Simulation summary

Formula & Symmetry & Case & Theory & Remark & Result \\
\hline
alpha-TeO$_2$ & - & tin-for-tellurium substitution (SnTe) & DD-RSH-CAM & a further charge may be stable & q$_{max}$ (stable charge states) 0.00 e; minimum stable charge state -2 e \\
Ge-Ge bond cleavage by HF in the germanium cluster model Ge(OH)$_3$-GeH$_3$ in water & - & plus 3 explicit H2O, etchant conc. 1 M, proceeding associatively & PBE0-D3(BJ)/SMD//B3LYP-D4 & this method missed its lab check; the change with temperature is unreliable; ωB97M-V's barriers for Ge and SiGe are far above those from measured etch rates & log₁₀(k$_{TST}$/s⁻¹) per bond (80 °C, [etchant] = 1 M) -11.1 \\
a-SiCN:H with 39 at.% H (modeled as Si$_{36}$N$_{22}$C$_{28}$H$_{54}$) & - & one Xe atom, at the saddle point in the ring of 13 Si, 10 C and 3 N atoms forming one cell's bottleneck, centered 1.63 Å from the closest atom of the undeformed glass, with a closest contact of 2.60 Å between Xe and H & r2SCAN+rVV10 & the glass is a bond-switching model & q$_{Bader}$(Xe) 0.04 e; maximum atomic displacement of the glass 1.55 Å; glass strain energy 0.78 eV \\
Zr$_5$CuSb$_3$ & P6$_3$/mcm & r2SCAN-relaxed structure & HSE06 + Boltzmann transport with a constant mean free path & not checked against measurements & transverse orbital magnetoresistance Δρ/ρ at Bλ = 100 T nm (averaged over three axes) 3.1 %; transverse orbital magnetoresistance Δρ/ρ at Bλ = 1000 T nm (averaged over three axes) 61 %; longitudinal orbital MR (three-axis average, field × mean free path = 100 T nm) 1.6 %; longitudinal orbital MR (three-axis average, field × mean free path = 1000 T nm) 24 % \\